Relaxed structures from a DFT study of interstitial H near the interface of Si3N4 on the polar faces of Al0.25Ga0.75N

They can include metastable forms and reference structures, such as a clean host or a free molecule. Learned potentials proposed many of the starting structures, and made any amorphous part.

A periodic cell (Al20Ga55H22N146Si50, charge -1), relaxed in r2SCAN:
293
Lattice="11.4786 0 0 -0.4415 11.4701 0 -0.3003 -0.2072 23.7841" pbc="T T T"
H 7.277 10.347 0.027
N 10.227 1.181 0.502
N 0.033 6.633 0.56
N 9.211 4.39 0.704
N 3.869 2.73 0.843
N 0.781 3.53 0.847
N 6.141 5.003 0.805
N 2.135 8.898 0.83
N 10.574 9.679 0.83
N 4.313 11.088 0.769
N 1.656 0.422 0.946
N 7.001 1.984 0.852
N 8.322 7.361 0.946
N 5.26 8.038 0.897
N 3.121 5.808 0.958
N 7.478 10.424 1.014
Ga 8.76 2.48 1.24
Ga 10.149 7.859 1.349
Al 9.26 10.964 1.325
Ga 6.544 0.275 1.421
Ga 3.382 0.906 1.425
Al 0.426 1.683 1.357
Ga 5.709 3.191 1.439
Ga 10.975 4.869 1.412
Al 4.795 6.26 1.438
Ga 1.801 7.049 1.36
Al 0.854 10.191 1.405
Ga 2.603 4.096 1.46
Ga 7.876 5.561 1.472
Ga 7.001 8.629 1.533
Ga 3.915 9.333 1.473
N 9.237 10.931 3.242
N 0.371 1.753 3.275
N 8.807 2.509 3.266
N 10.979 4.841 3.325
N 10.114 7.841 3.308
N 0.87 10.075 3.319
N 6.534 0.196 3.378
N 3.502 0.955 3.38
N 5.67 3.319 3.391
N 2.589 4.053 3.409
N 7.844 5.54 3.392
N 4.841 6.325 3.368
N 1.744 7.109 3.366
N 6.957 8.608 3.448
N 3.906 9.316 3.407
Ga 1.697 0.443 3.913
Ga 10.11 1.237 3.945
Ga 7.011 2.004 3.928
Al 3.055 5.827 3.914
Ga 10.558 9.647 3.932
Ga 3.911 2.75 3.997
Ga 0.819 3.515 3.969
Ga 9.218 4.275 3.962
Al 6.1 5.055 3.983
Ga -0.021 6.605 3.994
Ga 8.341 7.341 3.981
Al 5.224 8.075 4.005
Al 2.147 8.852 3.986
Ga 7.461 10.428 3.969
Ga 4.351 11.138 4.028
N 3.002 5.839 5.846
N 1.698 0.455 5.889
N 10.103 1.22 5.898
N 6.992 1.95 5.906
N 3.897 2.744 5.937
N 0.781 3.538 5.924
N 9.258 4.292 5.912
N 6.11 5.04 5.867
N -0.027 6.552 5.946
N 8.338 7.355 5.918
N 5.193 8.125 5.888
N 2.167 8.846 5.891
N 10.54 9.646 5.883
N 7.426 10.449 5.923
N 4.37 11.123 5.983
Al 6.549 0.206 6.53
Ga 8.765 2.49 6.516
Ga 5.673 3.252 6.534
Ga 2.573 4.047 6.526
Al 10.988 4.794 6.526
Ga 7.878 5.551 6.5
Ga 4.775 6.315 6.516
Al 1.725 7.089 6.489
Ga 10.117 7.868 6.531
Ga 6.978 8.638 6.504
Al 3.894 9.36 6.519
Ga 0.835 10.139 6.545
Ga 9.213 10.909 6.544
Ga 3.456 0.958 6.564
Ga 0.389 1.732 6.558
N 6.533 0.208 8.434
N 10.991 4.78 8.42
N 7.823 5.543 8.434
N 1.722 7.086 8.378
N 6.94 8.618 8.447
N 3.917 9.322 8.407
N 3.419 0.995 8.525
N 0.414 1.695 8.526
N 8.755 2.491 8.457
N 5.627 3.275 8.492
N 2.608 3.999 8.488
N 4.821 6.306 8.475
N 10.102 7.902 8.471
N 0.841 10.183 8.515
N 9.207 10.906 8.494
Ga 9.197 4.301 9.03
Ga -0.045 6.593 9.025
Ga 8.31 7.35 9.012
Al 5.215 8.081 9.024
Ga 10.086 1.225 9.113
Ga 6.976 1.991 9.093
Al 3.895 2.749 9.111
Ga 0.84 3.508 9.141
Al 6.102 5.023 9.051
Ga 3.014 5.805 9.096
Ga 2.147 8.849 9.106
Ga 7.422 10.401 9.087
Ga 4.304 11.127 9.065
Al 1.712 0.446 9.162
Ga 10.554 9.684 9.19
N 9.185 4.299 10.95
N 6.116 4.99 10.943
N -0.037 6.628 10.943
N 8.33 7.367 10.917
N 5.195 8.074 10.904
N 3.894 2.758 11.011
N 2.947 5.832 11.043
N 7.417 10.403 11.047
N 4.252 11.041 11.002
N 1.67 0.445 11.072
N 10.062 1.283 11.054
N 7.031 1.977 11.061
N 0.812 3.485 11.14
N 2.163 8.795 11.067
N 10.544 9.741 11.203
Ga 10.955 4.854 11.534
Ga 6.45 0.166 11.591
Al 8.78 2.566 11.58
Ga 5.66 3.221 11.641
Ga 7.85 5.605 11.581
Ga 4.769 6.261 11.555
Ga 10.08 7.889 11.603
Ga 6.967 8.582 11.553
Al 3.912 9.257 11.591
Ga 3.452 0.955 11.719
Al 0.347 1.693 11.656
Al 1.643 7.062 11.671
Ga 2.596 4.05 11.809
Ga 9.12 11.013 11.766
Ga 0.928 10.115 11.856
H 0.245 1.487 13.235
H 3.605 1.095 13.281
N 6.094 0.055 13.422
N 8.947 2.923 13.382
N 4.986 6.099 13.448
N 6.95 8.248 13.426
N 10.774 5.186 13.456
N 8.053 5.736 13.495
N 1.339 7.159 13.532
N 9.948 7.802 13.49
N 4.031 8.693 13.521
N 2.945 4.275 13.685
N 9.028 -0.021 13.792
N 5.581 3.148 13.75
N 1.548 9.853 13.772
H 6.554 3.419 13.943
H -0.027 4.531 13.883
Si 9.135 4.541 13.941
H 4.232 9.623 13.927
Si 8.355 7.386 14.002
Si 5.455 7.613 14.028
Si -0.262 6.833 14.125
Si 4.548 4.66 14.241
H 0.461 2.657 14.317
Si 2.338 8.358 14.273
H 9.333 10.959 14.353
Si 5.659 1.374 14.489
Si 6.959 11.173 14.471
Si 8.867 1.704 14.57
N 0.557 3.397 15.023
Si 0.893 10.613 15.09
N 7.298 1.37 15.165
Si 2.174 3.914 15.163
N 1.566 0.805 15.415
N 10.661 10.677 15.483
N 9.182 4.287 15.607
N 5.633 7.636 15.738
N 8.401 7.806 15.705
N 6.541 10.116 15.709
N 4.681 0.511 15.771
N 10.127 1.829 15.757
N 3.399 2.777 15.755
N 11.011 6.758 15.872
N 2.748 8.062 15.93
Si 10.612 3.454 16.044
N 4.717 4.87 15.973
Si -0.071 0.809 16.144
Si 3.057 1.212 16.176
H 8.975 5.056 16.232
N 1.929 5.27 16.284
Si 6.985 8.552 16.293
Si 4.293 7.962 16.678
N 1.218 9.961 16.7
Si 5.248 10.83 16.721
Si 9.698 7.511 16.785
Si 4.59 3.377 16.898
H 6.54 2.203 17.042
Si 0.456 5.776 17.016
Si 3.431 5.43 17.078
Si -0.425 10.157 17.097
N 4.172 9.598 17.312
Si 2.454 9.157 17.431
N 11.069 4.229 17.471
N 5.768 2.414 17.684
N -0.095 0.279 17.839
N 2.659 1.392 17.838
N 10.189 8.911 17.754
N 6.841 -0.01 17.912
H 6.654 5.793 17.882
N 3.897 6.827 17.913
N 9.214 6.362 17.984
N 7.056 8.727 18.004
N 3.533 4.058 18.081
H 2.082 0.667 18.237
N 0.412 6.856 18.399
Si 7.398 10.325 18.705
Si 2.754 2.782 18.845
Si 7.788 5.819 18.821
N 9.777 2.189 18.909
Si 10.077 3.867 18.906
Si 6.127 1.14 18.985
H 8.765 2.059 19.087
Si 10.42 6.502 19.213
N 2.035 8.908 19.176
Si 10.445 0.672 19.258
N 9.001 10.698 19.326
N 8.381 4.299 19.357
Si 10.09 9.312 19.476
Si 6.445 8.141 19.583
Si 3.961 6.625 19.672
N 4.992 -0.024 19.779
Si 1.342 7.409 19.789
N 1.373 3.109 19.852
H 6.052 3.725 19.895
N 10.903 5.006 19.925
N 3.977 2.487 20.036
N 4.782 8.165 20.032
N 7.244 1.734 20.097
N 2.295 6.034 20.06
N 4.932 5.46 20.233
N 7.4 6.852 20.175
N 9.814 7.798 20.166
N 6.696 9.777 20.181
N 2.234 0.431 20.366
Si 7.386 3.351 20.433
N -0.016 9.945 20.405
Si 1.743 10.164 20.431
Si 1.086 4.749 20.452
Si 3.888 0.896 20.643
Si 4.661 3.928 20.61
Si 4.784 9.837 20.638
Si 1.18 1.664 20.92
N 11.063 0.957 21.009
H -0.409 10.722 20.96
H 7.915 0.791 21.316
Si 8.624 7.369 21.345
N 0.572 7.477 21.49
H 0.029 8.337 21.516
N 3.127 9.934 21.544
Si 7.284 10.092 21.803
N 8.492 0.215 22.011
N 7.422 3.989 22.085
N 0.75 4.882 22.185
N 9.493 6.005 22.235
N 4.157 1.003 22.335
N 4.574 3.734 22.312
N 8.17 8.713 22.253
N 5.539 10.179 22.252
Si 9.866 1.205 22.405
N 1.738 2.361 22.409
N 10.171 3.006 22.403
H 5.929 6.119 22.467
Si -0.222 6.268 22.52
Si 9.005 4.34 22.705
Si 5.926 4.692 22.83
Si 4.061 10.861 22.795
Si 3.497 2.461 22.898
Si 0.417 3.383 22.902
H 1.903 8.676 23.591
H 10.201 9.441 23.591
H 7.965 7.313 23.717
H 4.997 7.893 23.659

A periodic cell (Al20Ga55H22N146Si50, charge -1), relaxed in r2SCAN:
293
Lattice="11.4786 0 0 -0.4415 11.4701 0 -0.3003 -0.2072 23.7841" pbc="T T T"
H 7.532 10.611 0.04
N 10.149 1.274 0.535
N 0.052 6.65 0.53
N 9.182 4.416 0.691
N 6.982 2 0.822
N 3.845 2.723 0.841
N 6.101 5.039 0.765
N 2.122 8.917 0.848
N 10.552 9.719 0.83
N 4.289 11.085 0.788
N 0.813 3.558 0.873
N 8.315 7.385 0.925
N 5.251 8.061 0.91
N 1.623 0.443 0.964
N 3.119 5.827 0.971
N 7.482 10.47 1.048
Ga 8.747 2.504 1.248
Al 0.381 1.716 1.341
Ga 10.142 7.881 1.318
Al 9.257 11.038 1.343
Ga 6.528 0.294 1.428
Ga 3.353 0.91 1.442
Ga 5.691 3.208 1.407
Ga 10.963 4.876 1.391
Ga 7.851 5.59 1.434
Al 4.786 6.289 1.445
Ga 1.795 7.062 1.372
Al 0.834 10.212 1.418
Ga 2.608 4.113 1.476
Ga 7.004 8.671 1.501
Ga 3.905 9.338 1.503
N 0.361 1.78 3.279
N 8.786 2.536 3.279
N 10.97 4.863 3.313
N 10.114 7.863 3.29
N 0.867 10.093 3.331
N 9.245 10.961 3.267
N 6.523 0.222 3.385
N 3.493 0.971 3.393
N 5.662 3.343 3.371
N 2.592 4.075 3.425
N 7.831 5.566 3.369
N 4.839 6.349 3.375
N 1.741 7.128 3.376
N 6.955 8.64 3.431
N 3.9 9.334 3.429
Ga 1.682 0.468 3.912
Ga 10.102 1.27 3.95
Ga 7 2.031 3.929
Ga 9.205 4.305 3.95
Al 3.055 5.849 3.919
Ga 10.553 9.666 3.934
Ga 3.91 2.769 3.996
Ga 0.813 3.539 3.962
Al 6.097 5.075 3.974
Ga -0.029 6.625 3.986
Ga 8.335 7.366 3.956
Al 5.232 8.099 4.005
Al 2.14 8.871 3.997
Ga 7.463 10.454 3.961
Ga 4.345 11.159 4.036
N 1.696 0.474 5.896
N 10.102 1.245 5.909
N 6.989 1.971 5.91
N 3.9 2.762 5.941
N 0.781 3.56 5.925
N 9.258 4.317 5.908
N 6.112 5.057 5.863
N 3.006 5.86 5.853
N -0.026 6.571 5.944
N 8.34 7.376 5.905
N 5.199 8.144 5.891
N 2.168 8.865 5.902
N 10.542 9.664 5.89
N 7.426 10.47 5.923
N 4.37 11.141 5.992
Al 6.551 0.225 6.529
Ga 8.763 2.515 6.511
Ga 5.675 3.272 6.534
Ga 2.574 4.066 6.52
Al 10.987 4.815 6.521
Ga 7.88 5.574 6.492
Ga 4.781 6.335 6.514
Al 1.725 7.108 6.489
Ga 10.116 7.885 6.527
Ga 6.984 8.658 6.499
Al 3.898 9.377 6.521
Ga 0.836 10.159 6.548
Ga 9.215 10.93 6.539
Ga 3.455 0.975 6.563
Ga 0.39 1.753 6.558
N 6.539 0.223 8.437
N 10.995 4.799 8.42
N 7.83 5.563 8.432
N 1.729 7.104 8.382
N 6.948 8.634 8.448
N 3.926 9.336 8.414
N 3.425 1.009 8.53
N 0.422 1.709 8.534
N 8.759 2.511 8.458
N 5.634 3.293 8.496
N 2.615 4.016 8.486
N 4.831 6.324 8.477
N 10.109 7.919 8.473
N 0.85 10.2 8.525
N 9.215 10.922 8.496
Ga 9.201 4.32 9.027
Al 6.111 5.041 9.049
Ga -0.037 6.611 9.024
Ga 8.317 7.368 9.013
Al 5.226 8.098 9.028
Ga 10.09 1.243 9.108
Ga 6.983 2.005 9.091
Al 3.901 2.764 9.102
Ga 0.846 3.525 9.132
Ga 3.025 5.823 9.088
Ga 2.157 8.865 9.11
Ga 7.431 10.416 9.082
Ga 4.312 11.142 9.064
Al 1.721 0.461 9.17
Ga 10.562 9.7 9.188
N 6.13 5.005 10.944
N -0.017 6.646 10.947
N 8.344 7.385 10.923
N 5.211 8.091 10.915
N 3.904 2.768 11.002
N 9.195 4.316 10.951
N 2.966 5.845 11.037
N 7.431 10.414 11.046
N 4.264 11.052 11.006
N 1.688 0.457 11.095
N 10.069 1.299 11.054
N 7.04 1.983 11.064
N 0.819 3.499 11.133
N 2.181 8.809 11.078
N 10.559 9.758 11.21
Ga 10.967 4.87 11.525
Ga 6.465 0.17 11.593
Al 8.786 2.582 11.577
Ga 5.671 3.232 11.631
Ga 7.862 5.624 11.583
Ga 4.784 6.275 11.556
Ga 10.098 7.904 11.602
Ga 6.984 8.599 11.562
Al 3.929 9.271 11.607
Ga 3.477 0.972 11.711
Al 0.352 1.709 11.652
Al 1.669 7.074 11.673
Ga 2.605 4.061 11.783
Ga 9.13 11.028 11.758
Ga 0.945 10.12 11.868
H 0.228 1.504 13.228
H 3.718 1.123 13.288
N 6.092 0.005 13.424
N 8.936 2.944 13.384
N 10.79 5.2 13.45
N 6.976 8.28 13.447
N 8.072 5.769 13.499
N 5.005 6.108 13.453
N 1.39 7.149 13.542
N 9.988 7.817 13.494
N 4.054 8.692 13.552
N 5.577 3.138 13.724
N 2.956 4.272 13.655
N 9.017 -0.007 13.802
N 1.571 9.829 13.808
H 6.55 3.386 13.941
H -0.019 4.533 13.87
Si 9.146 4.563 13.934
Si 8.39 7.415 14.008
Si 5.485 7.618 14.042
H 4.256 9.625 13.952
Si -0.217 6.84 14.113
Si 4.558 4.651 14.211
H 0.447 2.642 14.286
Si 2.378 8.34 14.313
H 9.318 10.97 14.355
Si 5.6 1.337 14.455
Si 6.953 11.178 14.491
Si 8.835 1.718 14.564
N 0.552 3.386 14.989
N 7.258 1.381 15.148
Si 2.173 3.892 15.116
Si 0.884 10.595 15.103
N 1.516 0.796 15.373
N 10.658 10.636 15.52
N 9.206 4.314 15.601
N 3.366 2.726 15.702
N 8.456 7.851 15.714
N 4.651 0.453 15.771
N 10.098 1.831 15.755
N 5.68 7.654 15.75
N 6.583 10.173 15.794
N 4.711 4.82 15.941
N -0.385 6.79 15.861
Si 10.622 3.45 16.022
N 2.798 8.04 15.998
Si -0.111 0.793 16.135
Si 3.013 1.168 16.144
H 9.055 5.108 16.209
N 1.951 5.25 16.238
Si 7.027 8.583 16.304
Si 9.799 7.573 16.748
Si 4.36 7.919 16.745
N 1.267 10.004 16.735
Si 4.537 3.329 16.838
Si 5.261 10.854 16.792
H 6.425 2.049 16.948
Si 3.442 5.379 17.049
Si 0.5 5.75 17.001
Si -0.383 10.182 17.146
Si 2.495 9.161 17.448
N 4.229 9.565 17.381
N 11.086 4.206 17.457
N 5.684 2.347 17.588
H 6.833 5.976 17.61
N -0.153 0.297 17.849
N 2.578 1.343 17.789
N 10.279 8.904 17.791
N 9.402 6.411 17.928
N 4.054 6.687 17.94
N 3.49 3.99 18.049
N 7.055 8.75 18.013
N 6.818 0.095 18.061
H 2.001 0.617 18.188
H 8.738 2.15 18.449
N 0.597 6.752 18.431
Si 7.922 5.939 18.6
Si 2.678 2.717 18.803
Si 7.335 10.335 18.78
N 9.646 2.198 18.9
Si 10.074 3.873 18.898
Si 5.875 1.259 19.036
N 8.364 4.395 19.18
Si 10.561 6.505 19.226
N 2.082 8.861 19.179
Si 10.344 0.683 19.261
N 8.948 10.668 19.343
Si 10.066 9.287 19.495
Si 6.479 8.073 19.567
Si 4.265 6.244 19.668
N 4.952 -0.11 19.835
N 1.323 3.038 19.834
Si 1.6 7.274 19.781
N 10.945 4.968 19.924
N 3.848 2.259 19.956
N 5.418 4.874 20.008
N 7.476 6.789 20.042
N 2.559 5.862 20.103
N 4.867 7.877 20.123
N 6.407 2.457 20.235
N 9.855 7.757 20.17
N 6.621 9.678 20.207
Si 7.135 4.02 20.306
N 2.103 0.328 20.377
N -0.079 9.9 20.444
Si 1.668 10.071 20.433
Si 1.145 4.663 20.474
Si 4.909 3.344 20.615
Si 3.748 0.709 20.666
Si 4.732 9.674 20.671
Si 1.085 1.615 20.923
H -0.443 10.726 20.944
N 10.934 0.985 20.951
Si 8.662 7.242 21.308
H 0.135 8.236 21.335
N 0.694 7.385 21.381
N 3.07 9.858 21.529
H 8.437 2.041 21.694
Si 7.182 9.854 21.864
N 7.387 4.342 22.032
N 8.412 -0.134 22.228
N 0.876 4.88 22.19
N 9.592 5.99 22.197
N 8.043 8.465 22.245
H 7.604 0.49 22.311
N 4.067 0.912 22.34
Si 9.619 1.37 22.266
N 4.533 3.623 22.271
N 5.443 10.003 22.289
N 1.694 2.307 22.4
H 5.467 6.123 22.38
N 10.279 3.132 22.456
Si -0.133 6.245 22.488
Si 9.03 4.38 22.694
Si 5.792 4.743 22.791
Si 4.011 10.784 22.82
Si 3.437 2.398 22.903
Si 0.446 3.407 22.926
H 1.898 8.695 23.61
H 10.216 9.517 23.59
H 7.957 7.382 23.688
H 4.973 7.93 23.673

A periodic cell (Al20Ga55H22N146Si50, charge -1), relaxed in r2SCAN:
293
Lattice="11.4786 0 0 -0.4415 11.4701 0 -0.3003 -0.2072 23.7841" pbc="T T T"
H 7.294 10.438 0.036
N 10.156 1.284 0.533
N 0.052 6.655 0.532
N 9.233 4.37 0.618
N 7 2.01 0.846
N 3.918 2.744 0.834
N 6.04 5.103 0.796
N 10.559 9.729 0.826
N 4.304 11.103 0.792
N 8.318 7.394 0.905
N 2.126 8.93 0.858
N 1.64 0.463 0.959
N 0.946 3.586 0.965
N 3.136 5.852 1.008
N 5.253 8.1 0.954
N 7.471 10.464 1.029
Al 0.403 1.738 1.345
Ga 8.759 2.504 1.26
Ga 7.864 5.567 1.337
Ga 10.146 7.89 1.32
Al 9.247 11.042 1.311
Ga 6.53 0.313 1.446
Ga 3.373 0.94 1.432
Ga 5.732 3.248 1.407
Ga 11.004 4.869 1.387
Ga 1.798 7.076 1.382
Al 0.839 10.231 1.415
Ga 2.708 4.13 1.549
Al 4.783 6.341 1.513
Ga 7.009 8.668 1.54
Ga 3.9 9.37 1.523
N 9.234 10.97 3.245
N 0.366 1.79 3.283
N 8.796 2.545 3.284
N 10.979 4.87 3.309
N 7.843 5.566 3.311
N 10.114 7.872 3.287
N 0.865 10.109 3.33
N 6.528 0.231 3.398
N 3.499 0.991 3.391
N 5.679 3.358 3.38
N 4.839 6.376 3.423
N 1.742 7.142 3.388
N 3.897 9.353 3.448
N 2.625 4.091 3.48
N 6.961 8.645 3.457
Ga 1.689 0.482 3.913
Ga 10.107 1.275 3.945
Ga 7.009 2.044 3.933
Ga 9.209 4.318 3.938
Ga 8.339 7.356 3.947
Ga 10.548 9.68 3.925
Ga 3.936 2.776 4.019
Ga 0.826 3.549 3.962
Al 6.114 5.091 3.968
Al 3.059 5.872 3.956
Ga -0.029 6.634 3.987
Al 5.23 8.123 4.031
Al 2.135 8.888 4.005
Ga 7.466 10.464 3.972
Ga 4.344 11.177 4.045
N 1.694 0.486 5.897
N 10.101 1.252 5.906
N 6.989 1.981 5.915
N 0.778 3.571 5.928
N 9.255 4.328 5.901
N 6.116 5.071 5.863
N 3.001 5.879 5.878
N -0.032 6.583 5.945
N 8.336 7.381 5.899
N 5.195 8.163 5.91
N 2.16 8.88 5.909
N 10.535 9.675 5.884
N 7.424 10.48 5.931
N 3.904 2.772 5.959
N 4.366 11.155 6
Al 6.547 0.237 6.534
Ga 8.763 2.525 6.508
Ga 5.679 3.286 6.538
Ga 2.571 4.078 6.524
Al 10.982 4.826 6.521
Ga 7.88 5.583 6.497
Ga 4.782 6.348 6.519
Al 1.715 7.124 6.5
Ga 10.109 7.896 6.525
Ga 6.984 8.667 6.502
Al 3.889 9.392 6.53
Ga 9.212 10.941 6.543
Ga 3.451 0.987 6.572
Ga 0.386 1.765 6.558
Ga 0.826 10.173 6.551
N 6.529 0.233 8.441
N 10.982 4.811 8.421
N 7.82 5.574 8.436
N 1.711 7.12 8.39
N 3.909 9.348 8.42
N 3.412 1.02 8.535
N 0.41 1.72 8.535
N 8.75 2.521 8.457
N 5.626 3.304 8.498
N 2.602 4.028 8.49
N 4.82 6.336 8.482
N 10.094 7.931 8.473
N 6.939 8.643 8.45
N 0.834 10.213 8.529
N 9.204 10.933 8.499
Ga 9.189 4.329 9.029
Ga -0.054 6.623 9.029
Ga 8.305 7.378 9.019
Al 5.213 8.111 9.029
Ga 10.078 1.254 9.109
Ga 6.973 2.016 9.092
Al 3.89 2.777 9.1
Ga 0.831 3.537 9.132
Al 6.099 5.052 9.05
Ga 3.008 5.837 9.087
Ga 2.14 8.879 9.119
Ga 7.42 10.424 9.084
Ga 4.299 11.153 9.065
Al 1.707 0.473 9.173
Ga 10.548 9.71 9.194
N 6.109 5.015 10.941
N 8.323 7.393 10.928
N 5.19 8.106 10.916
N 3.886 2.781 11
N 9.172 4.323 10.954
N 2.939 5.862 11.034
N -0.046 6.658 10.952
N 7.415 10.42 11.046
N 4.243 11.064 11.003
N 1.672 0.471 11.1
N 10.051 1.307 11.056
N 7.023 1.991 11.065
N 0.795 3.509 11.134
N 2.155 8.823 11.088
N 10.538 9.767 11.217
Ga 10.942 4.882 11.526
Ga 4.76 6.289 11.544
Ga 6.449 0.175 11.586
Al 8.767 2.588 11.58
Ga 5.653 3.243 11.631
Ga 7.838 5.631 11.582
Ga 10.072 7.915 11.617
Ga 6.962 8.607 11.569
Al 3.905 9.283 11.609
Ga 3.463 0.985 11.704
Al 0.333 1.719 11.652
Al 1.639 7.086 11.68
Ga 2.582 4.074 11.772
Ga 9.11 11.037 11.761
Ga 0.918 10.135 11.877
H 0.207 1.5 13.228
H 3.736 1.14 13.287
N 6.065 -0.012 13.41
N 8.917 2.945 13.391
N 10.751 5.211 13.449
N 4.972 6.122 13.435
N 8.032 5.766 13.499
N 1.336 7.166 13.548
N 9.941 7.825 13.511
N 6.941 8.282 13.453
N 2.92 4.289 13.64
N 4.009 8.706 13.55
N 5.543 3.145 13.713
N 8.99 -0.004 13.802
N 1.514 9.85 13.819
H 6.513 3.389 13.947
H -0.053 4.545 13.862
Si 9.111 4.569 13.937
Si 8.346 7.408 14.022
Si 5.44 7.628 14.039
H 4.213 9.636 13.956
Si -0.267 6.846 14.13
Si 4.523 4.667 14.19
H 0.418 2.64 14.256
Si 2.326 8.361 14.311
Si 5.545 1.32 14.428
H 9.289 10.972 14.358
Si 6.921 11.165 14.483
Si 8.792 1.715 14.562
N 0.518 3.386 14.96
N 7.215 1.371 15.131
Si 2.14 3.897 15.1
Si 0.828 10.598 15.127
N 1.466 0.798 15.408
N 10.596 10.651 15.54
N 9.182 4.324 15.605
N 4.6 0.43 15.736
N 3.322 2.722 15.669
N 5.619 7.648 15.747
N 8.399 7.802 15.738
N 10.043 1.84 15.787
N 6.55 10.147 15.775
N 4.673 4.837 15.912
N -0.458 6.76 15.883
Si 10.6 3.455 15.988
N 2.727 8.065 15.985
Si 2.981 1.171 16.149
Si -0.155 0.802 16.153
H 9.002 5.095 16.235
N 1.921 5.257 16.222
Si 6.975 8.555 16.313
Si 4.29 7.929 16.729
Si 4.508 3.339 16.783
Si 9.713 7.511 16.807
N 1.19 10.004 16.762
Si 5.219 10.834 16.758
H 6.396 2.041 16.874
Si 3.417 5.389 17.043
Si 0.491 5.772 16.995
Si -0.464 10.177 17.16
N -0.374 4.149 17.444
N 4.173 9.572 17.355
N 5.637 2.324 17.495
Si 2.443 9.174 17.455
N 2.586 1.344 17.808
H 6.767 5.821 17.778
N 10.208 8.889 17.806
N -0.233 0.323 17.869
N 3.96 6.726 17.922
N 6.761 0.068 18.02
N 3.475 3.987 18.003
N 9.31 6.344 18.008
N 7.023 8.723 18.02
H 8.967 2.043 18.139
H 2.018 0.618 18.219
N 0.534 6.784 18.415
Si 2.777 2.714 18.831
Si 7.834 5.793 18.789
Si 7.294 10.321 18.755
Si 10.16 3.927 18.874
Si 5.736 1.227 18.951
N 9.44 2.122 19.051
N 8.48 4.287 19.239
Si 10.529 6.485 19.241
N 2.046 8.888 19.195
Si 10.34 0.609 19.338
N 8.926 10.631 19.379
Si 10.054 9.267 19.521
Si 6.471 8.06 19.598
Si 4.181 6.291 19.666
Si 1.526 7.32 19.784
N 4.464 11.278 19.797
N 4.087 2.241 19.856
N 1.458 3.064 19.896
N 11.027 4.952 19.935
N 5.219 5.034 20.011
N 6.507 2.333 20.063
N 2.478 5.927 20.081
N 4.836 7.926 20.102
Si 8.064 2.904 20.168
N 7.464 6.793 20.153
N 9.873 7.739 20.197
N 6.632 9.688 20.205
N 2.15 0.369 20.423
N -0.074 9.934 20.442
Si 5.162 3.46 20.513
Si 1.232 4.698 20.502
Si 1.695 10.101 20.469
Si 3.818 0.737 20.663
Si 4.742 9.668 20.673
N 10.955 1.049 20.952
Si 1.143 1.661 20.968
H -0.453 10.705 21.003
Si 8.676 7.273 21.344
N 0.665 7.416 21.418
H 0.098 8.26 21.398
N 3.086 9.842 21.583
N 8.475 2.887 21.799
Si 7.262 10.005 21.808
N 8.39 0.159 22.053
N 4.674 3.57 22.213
N 0.972 4.922 22.228
N 9.584 5.887 22.168
N 8.187 8.632 22.215
H 7.562 0.712 22.299
N 4.186 0.913 22.323
Si 9.688 1.508 22.307
H 6.858 5.062 22.272
N 5.507 10.048 22.285
N 1.876 2.322 22.42
Si -0.117 6.233 22.501
N 10.659 3.035 22.591
Si 9.33 4.153 22.631
H 4.785 6.253 22.566
Si 5.478 4.973 22.813
Si 4.055 10.784 22.822
Si 3.59 2.398 22.888
Si 0.732 3.433 23.028
H 1.915 8.711 23.62
H 10.21 9.505 23.586
H 7.966 7.414 23.682
H 4.967 7.944 23.717
